First-principles data

compound  space group  method  average volume per atom [Å³ per atom]
Sr2AuSb  Fm-3m  vdW-DF-cx  29